formula & symmetry & case & theory & remark & E$_{surf}$ [J/m²] \\
\hline
Mo$_2$Tc(105) surface & I4/mmm & - & r²SCAN+rVV10 & - & 3.41 \\
ScSbO$_4$(111) surface & P2$_1$2$_1$2 & - & r²SCAN & - & 1.47 \\
Cs$_4$Fe$_3$AuAl$_3$H$_{18}$(110) surface & P2/m & spin polarisation off & r²SCAN+rVV10 & - & 0.25 \\
nickel(II) metavanadate (NiV$_2$O$_6$) & C2/m & (001) surface plane & r²SCAN & - & 0.36 \\
half-Heusler LiInSi(331) surface & - & - & r²SCAN+rVV10 & may be polar & 0.91 \\
Ir$_2$Pt$_6$BeSi$_3$(110) surface & F-43m & - & r²SCAN & - & 2.07 \\
Zr$_4$Pd$_2$N(211) surface & Fd-3m & - & r²SCAN & - & 2.03 \\
BiSbO$_2$S(010) surface & Cmc2$_1$ & - & r²SCAN & - & 0.42 \\
Al$_5$BiSb$_4$(11-23) surface & R3m & - & r²SCAN+rVV10 & - & 0.79 \\
melilite-type Na$_2$LiBe$_2$F$_7$(101) surface & - & - & r²SCAN & - & 0.41 \\
SrLaRu2O6 & Pmn21 & (100) surface & r²SCAN & - & 1.39 \\
LiGa$_6$Si(011) surface & Imma & - & r²SCAN+rVV10 & - & 0.91 \\
(C$_2$H$_6$)(CH$_4$)(HCl)$_2$(PCl$_2$F) & P1 & (101) surface plane & r²SCAN+rVV10 & - & 0.09 \\
cubic double perovskite Ba$_2$ScTaO$_6$(110) surface & - & - & r²SCAN & - & 1.48 \\
Cr$_3$Tc$_2$C$_4$(20-21) surface & P6$_3$/mmc & spin polarisation off & r²SCAN & - & 3.33 \\
phosphoryl nitride (PON) & R32 & (21-31) surface plane & r²SCAN & may be polar & 1.38 \\
Li$_3$Ag$_2$Zn$_4$(01-12) surface & P-3m1 & - & r²SCAN & - & 0.91 \\
BaMgPdPtO$_6$(11-24) surface & P-31m & - & r²SCAN & - & 1.23 \\
Li$_2$Ag$_4$Te$_3$(101) surface & P2$_1$/c & - & r²SCAN+D4 & - & 0.20 \\
Ga4Sb3As & I-42m & (102) surface & r²SCAN & - & 0.58 \\
HfMnNi$_4$Ga$_2$(11-20) surface & R-3m & - & r²SCAN & - & 1.70 \\
Mo$_2$Si$_3$As$_3$SeS$_3$(0001) surface & P-6 & - & r²SCAN+D4 & - & 0.12 \\
PtSnSe & Pca21 & (010) surface & r²SCAN+rVV10 & - & 0.80 \\
TlI$_2$(101) surface & P2$_1$/c & - & r²SCAN+rVV10 & - & 0.22 \\